First-principles data

Calculations on orthorhombic Sr2HgP2 (Cmc2_1) with r²SCAN+rVV10 yield a calculated largest eigenvalue gap in the neighborhood of the Fermi level of 0.711 eV and a calculated occupied-unoccupied gap of 0.711 eV.
With r2SCAN meta-GGA, we obtain for a Ga_Cd center (site 3 of 4) in trigonal Cd4Zn4Se7Te (P3m1) (substitution level 1/12) an energy of substitution of 0.95 eV.
Calculations on a Pt_Ir center in orthorhombic IrNiCu2Al4 (Cmm2) (substitution level 1/4) with DFT-LDA (remark: doubtful: it includes the strain energy of another functional's geometry) yield an energy of substitution of 0.17 eV.
Calculations on a Sn_i (q = 0) center in monoclinic CaIn2SnTe4 (P2/m) (relative to the pure elements, supercell of 32 atoms) with HSE06 hybrid DFT (remark: doubtful: it includes the strain energy of another functional's geometry) yield a formation enthalpy of 0.96 eV.
With r2SCAN meta-GGA, we obtain for the (100) surface of BaTiNiAs2 (I-4m2) (8.0 Å film) a largest on-site spin moment of 0.737 μ_B.
Calculations on orthorhombic Sc6Zn5Sn (Cmmm) with PET-MAD-S 1.6 (machine-learned potential) (remark: without LO-TO splitting) yield a highest-frequency Γ mode without LO–TO splitting of 244 cm-1.
With r2SCAN meta-GGA, we obtain for rhombohedral Nb9SeS8 (R3m) (dopants on mutually distant sites) a DOS within ~0.4 eV of E_F of 0.588 states/eV per atom and a defect–defect interaction energy (negative if attractive) of -0.052 eV.
With r²SCAN+rVV10, we obtain for a v_O (q = 0) center (site 1 of 5) in monoclinic Ca2VMnO7 (Cm) (33-site supercell) a net magnetic moment of the simulation cell (spin only) of 8 μ_B and a largest on-site spin moment of 2.355 μ_B.
Calculations on monoclinic Au8Ag3 (C2/m) with HISS yield a DOS within ~0.4 eV of E_F of 0.222 states/eV per atom.
With r2SCAN meta-GGA, we obtain for the (110) surface of InGaNAs (Pmc21) (16.4 Å film) a calculated minimum direct energy gap of 0.627 eV.
Calculations on a (110)-oriented tetragonal MnAuAg surface (I4mm) (11.8-Å-thick slab) with r²SCAN+rVV10 yield a surface energy per unit area of 1.34 J/m^2.
Calculations on orthorhombic ScZr7 (Immm) with DFT (PBEsol) yield a lowest ω_opt(Γ) (< 0 if imaginary) of 70.66 cm-1.
Calculations on a (11-20)-oriented trigonal BiGaTeO6 surface (P312) (10.4-Å-thick slab) with HSE06 hybrid DFT yield an avg. NN distance r_NN of 1.926 Å, a height difference between the highest and lowest nuclei in the film of 9.635 Å and a shortest interatomic distance of 1.821 Å.
Calculations on tetragonal SrRhSn (P4/nmm) with PET-OMAD-S (machine-learned potential) yield a formation enthalpy of -0.64 eV atom⁻¹.
Calculations on a V_Pd (q = 0) center in tetragonal SrPdSn3 (I4mm) (25-site supercell) with r²SCAN+SOC yield a DOS within ~0.4 eV of E_F of 0.333 states/eV per atom.
Calculations on the (11-20) surface of CsSrSbBr6 (P312) (15.2 Å film) with DFT (PBEsol) yield a surface energy per unit area of 0.12 J/m^2.
With GFN1-xTB (tight binding), we obtain for Nb2MoWSe8 (Pm) (remark: doubtful: it relaxed to a cell whose proportions differ from the given one's by over 8%) a DOS within ~0.4 eV of E_F of 0.599 states/eV per atom.
With PET-OMat-S+D3(BJ) (machine-learned potential), we obtain for a neutral Ga vacancy (site 5 of 8) in Ga8PAs4Sb3 (R3m) (48-atom cell, from the pure elements) a formation enthalpy of 1.11 eV.
With r2SCAN meta-GGA, we obtain for P substituting for Si (site 7 of 7) in SiC (Cm) (14.3% P) a cell length a of 24.14 Å, a b-axis lattice constant of 2.962 Å, a lattice parameter c of 4.227 Å, a ⟨d_NN⟩ (dopant site, 4-fold coordination) of 1.786 Å and a lattice volume change on a per-atom basis of 0.729 %.
Calculations on a (110)-oriented cubic RhPtGe surface (F-43m) (6.1-Å-thick slab) with r2SCAN meta-GGA yield an avg. NN distance r_NN of 2.450 Å, a height difference between the highest and lowest nuclei in the film of 4.208 Å and a shortest interatomic distance of 2.403 Å.
With HSE06 hybrid DFT, we obtain for a Si_C center in a sheet of CoC4N2H4Cl2 (substitution level 1/8) (remark: doubtful: the run may have ended in a false, metastable or unconverged electronic or spin state) an electron affinity (EA) of 3.83 eV.
Calculations on a N_O center (site 3 of 3) in monoclinic Na2TeO3 (P2_1/c) (substitution level 1/24) with r²SCAN+rVV10 yield a net magnetic moment of the simulation cell (spin only) of 1 μ_B and a largest on-site spin moment of 0.657 μ_B.
Calculations on trigonal Ba3Fe2BiO9 (P-3m1) with HSEsol yield a largest on-site spin moment of 3.934 μ_B.
Calculations on an In_Ge center (next to 1 Ge and 3 Sn) in monoclinic Sn5Ge5Si2 (Pm) (substitution level 1/10) with HSE06 hybrid DFT yield a DOS within ~0.4 eV of E_F of 0.135 states/eV per atom.
With r2SCAN meta-GGA, we obtain for tetragonal CaAu4Cd2 (I4/mmm) a volume per atom of 20.3 A^3/atom.
Calculations on a (100)-oriented tetragonal SrTaIr surface (P4/nmm) (4.5-Å-thick slab) with r2SCAN meta-GGA (remark: doubtful) yield a DOS within ~0.2 eV of E_F of 1.028 states/eV per atom.
With HSE12s, we obtain for a (10-10)-oriented hexagonal Y6PdBi2 surface (P-62m) (14.5-Å-thick slab) a DOS within ~0.2 eV of E_F of 0.933 states/eV per atom.
With r²SCAN+SOC, we obtain for a V_S (q = 0) center (site 1 of 2) in monoclinic Zn5S2SeTe2 (Cm) (relative to the pure elements, supercell of 30 atoms) (remark: doubtful: it includes the strain energy of another functional's geometry) a formation enthalpy of 3.95 eV.
With DFT (PBEsol), we obtain for ZrRhAu (I4mm) a DOS within ~0.4 eV of E_F of 0.587 states/eV per atom.
Calculations on monoclinic Rb4IrO4 (C2/m) with MACE-MPA-0+D3(BJ) (machine-learned potential) yield a formation enthalpy of -1.36 eV atom⁻¹.
Calculations on hexagonal FeAl6Si2 (P-62m) with MACE-MPA-0 (machine-learned potential) yield a lowest ω_opt(Γ) (< 0 if imaginary) of 130.7 cm-1.
With HSE12s, we obtain for the (100) surface of ScNbO4 (C2/m) (12.3 Å film) an electron affinity (EA) of 4.00 eV.